Computed values

Q: What does HSE06 give for near-interfacial V_O in an amorphous Al2O3/InGaZn4O7 bilayer, both layers amorphous (a-Al2O3 side, 0.1 Å from interface 1, local coordination 2 Al + 2 Zn) (remark: one site in one model)?
A: The net magnetic moment (spin only) in charge state +1 is 1 μB, the shortest Al–Zn separation across the vacancy, charge state +1 is 2.74 Å and the largest atomic Hirshfeld spin population, on Zn, charge state +1 is 0.28 μB.

Task: estimate the optB88-vdW//rev-vdW-DF2 result for the reaction Ti(N(CH3)2)3Cp(g) + Al(CH3)3(g) → TiAl(s) + 15/4 C2H4(g) + 3 HCN(g) + 7/2 CH4(g) (remark: this method missed its lab check, putting depositions too far uphill).
Answer: ΔE_el for the reaction 6.27 eV, reaction free energy at 200 °C with each gas at 1 bar 0.01 eV, reaction free energy at 300 °C with each gas at 1 bar -1.17 eV and reaction free energy at 400 °C with each gas at 1 bar -2.33 eV

Q: What does PBEsol on r2SCAN geometries give for Li on Cu's site in Cu (Fm-3m) (remark: not checked against measurements)?
A: The solution energy of Li relative to bulk Li is -0.08 eV.

Task: estimate the r2SCAN+rVV10//rev-vdW-DF2 result for the reaction Ir(acac)(CO)2(g) → Ir(s) + 2 CH2CO(g) + 1/2 C2H2(g) + 2 CO(g) + H2(g) (acac: acetylacetonate) (remark: this method missed its lab check, putting depositions too far uphill).
Answer: ΔE_el for the reaction 6.17 eV, reaction free energy at 200 °C with each gas at 1 bar 2.32 eV, reaction free energy at 300 °C with each gas at 1 bar 1.64 eV and reaction free energy at 400 °C with each gas at 1 bar 0.95 eV

Task: estimate the ωB97M-V//ωB97X-D3(BJ) result for gaseous MnOF (name: fluorooxomanganese) (remark: not checked against measurements; spin-contaminated).
Answer: vertical IE 10.65 eV, adiabatic ionisation potential (AIP) 10.39 eV, vertical EA 2.14 eV, adiabatic electron affinity (AEA) 2.26 eV and VDE of the anion 2.43 eV

Q: What does HSE06-D3(BJ)//r2SCAN+rVV10 with a CCSD(T) cluster correction give for the reaction N-H* + AlMe3 → N-AlMe2* + CH4 (first ligand exchange) on Si(100)-(2×1), with one NH2 and one H on each dimer, and every NH2 on the same side of the row (1.18 nm² cell) (remark: not checked against measurements)?
A: The reactant E_ad (negative for exothermic adsorption) is -1.43 eV, the ΔE_rxn (separated reactants → separated products) is -1.35 eV, the ΔE (separated reactants → adsorbed products, before desorption) is -1.55 eV and the E_des of the gas-phase product is 0.19 eV.

Task: estimate the r2SCAN result for interstitial H in non-crystalline In-Zn oxide of metal ratio In:Zn = 1:3 (charge -1, hydroxyl O bonded to Zn at 2.00 and 2.01 Å and In at 2.24 Å, next O at 1.62 Å from H) (remark: a learned potential made the glass; this method's wavenumbers just missed their lab check).
Answer: O-H stretching mode frequency (harmonic) 2885 cm^-1, O-H bond length 1.006 Å and H Bader charge 0.61 e

Q: What does CCSD(T)//ωB97X-D3(BJ) give for the gas-phase DI channel e⁻ + AlF2Br → 2e⁻ + AlF2⁺ + Br (remark: not checked against measurements)?
A: The 0 K thermochemical threshold energy is 12.91 eV.

Task: estimate the r2SCAN result for one F atom replacing one O atom in a-InGaZnO4 at a reduced density of 4.75 g/cm³ (charge -1, as a fluoride ion, with two electrons trapped near it, with F bonded to Ga at 2.01 Å, Ga at 2.16 Å, Zn at 2.30 Å) (remark: a learned potential made the glass).
Answer: largest harmonic vibrational wavenumber with only the defect atoms free to move 345 cm^-1 and Bader charge on that F atom -0.82 e

Q: What does ωB97M-V/SMD//B3LYP-D4 with no outer waters and a literature proton hydration energy give for the aqueous equilibrium C3H4N2 ⇌ C3H3N2⁻ + H⁺ (ligand, in any protonation state: imidazole) (remark: this method missed its lab check; the method's mean absolute error on like measurements is 3.0 log units)?
A: The pKa (25 °C) is 16.7 and the standard Gibbs free energy of reaction at 25 °C is 95.4 kJ mol⁻¹.

Q: What does r2SCAN+rVV10//rev-vdW-DF2 give for Mo(NH2)(HI)I2 on β-Mo2N(001) with both Mo and N atoms in the terminating layer (remark: the same calculation in rev-vdW-DF2 missed its lab check; close to its periodic image, so may depend on the cell's size; some starts fell apart, so it may be short-lived)?
A: The formation energy (reference phases: Mo(s), HI(g), NH3(g), H2(g)) is -5.54 eV.

Q: What does r2SCAN-D4/SMD//B3LYP-D4 give for the aqueous cleavage of the Sn-O bond of Sn(OH)3-OSn(OH)3 (a cluster model of SnO2) by F⁻ (4 further explicit waters, etchant at 1 mol/L, a path on which the metal first binds the new group) (remark: this method missed its lab check; includes the metal's uptake of water; the metal may hold too few waters; forms with a further bridge, which can be much lower, were left out)?
A: The ΔG of the reactant complex vs. separated reactants (25 °C) is -99.0 kJ mol⁻¹, the free energy of activation from the separated reactants to the first transition state at 25 °C (Sn–F bond formation with 2 hydrogen transfers) is -48.6 kJ mol⁻¹, the relative Gibbs energy of intermediate 1 (bond intact, new group other than H2O on the metal center, 25 °C, separated reactants = 0) is -82.0 kJ mol⁻¹, the Gibbs free energy of TS2 (2 H transfers) relative to the separated reactants at 25 °C is -82.3 kJ mol⁻¹, the ΔG(separated reactants → Int2) at 25 °C, with the bond still intact and a new ligand other than water on the metal is -116.7 kJ mol⁻¹ and the Gibbs free energy of TS3 (Sn-O bond cleavage) relative to the separated reactants at 25 °C is -74.8 kJ mol⁻¹.

Task: estimate the r2SCAN ΔSCF on r2SCAN+rVV10 geometries result for a Cl atom (bonded to B) of intact adsorbed BCl3 on clean (0001) face of Al2O3 in the alpha phase (θ = 0.73 nm⁻²) (remark: its lab check passed, but had no case like this; at best metastable, as a reacted form is lower; a bond of the surface opens).
Answer: Cl 2p3/2 XPS binding energy referred to the vacuum level of the surface before adsorption and calibrated to a single measured peak 205.05 eV

Task: estimate the optB88-vdW//rev-vdW-DF2 result for atomic N adlayer on Co/Si-terminated CoSi2(110) (surface cell area 1.21 nm²) (remark: not checked against measurements; the surface itself rearranges; may be far too high, as forms that rebuild the surface were set aside).
Answer: mean reaction energy per adsorbate for forming the adlayer from N2(g), at 14.0 nm⁻² -0.58 eV and mean reaction energy per adsorbate for forming the adlayer from N2(g), at 14.8 nm⁻² -0.56 eV

Q: What does rev-vdW-DF2//r2SCAN+rVV10 give for TiCl4 adsorbed on hydroxylated monoclinic ZrO2(001), with 7.5 bridging OH per nm² (coverage 0.93 per nm², reacted: split into TiCl3 (on O and Zr) and Cl (on Zr), 1 Ti-Cl bond opened) (remark: not checked against measurements; other products may be lower)?
A: The reactive adsorption energy from the gas (negative if exothermic) is -1.68 eV.

Q: What does r2SCAN+rVV10 give for monoclinic P21/c Hf0.5Zr0.5O2 with 3.12% cation-site Sr doping and 1.56% of O sites vacant for charge compensation (relaxed lattice parameters and positions (zero stress), one Zr16Hf15SrO63 SQS, no configurational averaging)?
A: The one third of the trace of the static dielectric tensor at fixed strain is 18.6, the smallest eigenvalue of the static ε_r tensor at zero strain change is 15.4, the intermediate principal low-frequency dielectric constant at constant strain, ionic plus electronic is 19.7 and the largest principal static dielectric constant at fixed strain is 20.8.